First-principles data

Within PBEsol + harmonic transition-state theory on rescaled r2SCAN geometries and vibrations, O migration by the interstitial mechanism in Os [P63/mmc] (in the fastest direction, along [001]) (remark: the same calculation in r2SCAN missed its lab check on diffusivities; most of the impurity would be trapped at vacancies, so a measured diffusivity would be lower; reaching this path from the most stable site may cost more) is found to have a log10 of the diffusion coefficient in m²/s at 100 °C of -26.2, a log10 of the diffusion coefficient in m²/s at 400 °C of -17.4, a log10 of the diffusion coefficient in m²/s at 800 °C of -13.4, an effective activation energy of diffusivity, −k_B d(ln D)/d(1/T), at 400 °C of 1.46 eV and a log10 of the diffusion pre-exponential factor D_0 (m²/s) at 400 °C of -6.5.
O diffusing interstitially in dipalladium silicide (Pd2Si) [No. 189] (in the slowest direction, within the (001) plane) was studied in PBEsol + harmonic transition-state theory on rescaled r2SCAN geometries and vibrations (remark: not checked against measurements; one saddle of the network is mostly a move of host atoms, with an assumed prefactor; reaching this path from the most stable site may cost more), where its log10 of the diffusion coefficient in m²/s at 100 °C equals -27.4, its log10 of the diffusion coefficient in m²/s at 400 °C equals -18.4, its log10 of the diffusion coefficient in m²/s at 800 °C equals -14.4, its effective activation energy of diffusivity, −k_B d(ln D)/d(1/T), at 400 °C equals 1.47 eV and its log10 of the diffusion pre-exponential factor D_0 (m²/s) at 400 °C equals -7.4.
Within RPBE + harmonic transition-state theory on rescaled r2SCAN geometries and vibrations, Cl diffusing interstitially in titanium disilicide (TiSi2) [No. 70] (at rest Cl takes a site of Si and pushes that atom out, with a the shortest axis and c the longest, in the slowest direction, along [010]) (remark: not checked against measurements; most of the impurity would be trapped at vacancies, so a measured diffusivity would be lower) is found to have a log10 of the diffusion coefficient in m²/s at 100 °C of -25.9, a log10 of the diffusion coefficient in m²/s at 400 °C of -17.3, a log10 of the diffusion coefficient in m²/s at 800 °C of -13.3, an effective activation energy of diffusivity, −k_B d(ln D)/d(1/T), at 400 °C of 1.42 eV and a log10 of the diffusion pre-exponential factor D_0 (m²/s) at 400 °C of -6.7.
He migration by the interstitial mechanism in TiN [Fm-3m] was studied in RPBE + harmonic transition-state theory on rescaled r2SCAN geometries and vibrations (remark: not checked against measurements; most of the impurity would be trapped at vacancies, so a measured diffusivity would be lower), where its log10 of the diffusion coefficient in m²/s at 100 °C equals -15.6, its log10 of the diffusion coefficient in m²/s at 400 °C equals -11.4, its log10 of the diffusion coefficient in m²/s at 800 °C equals -9.4, its effective activation energy of diffusivity, −k_B d(ln D)/d(1/T), at 400 °C equals 0.70 eV and its log10 of the diffusion pre-exponential factor D_0 (m²/s) at 400 °C equals -6.1.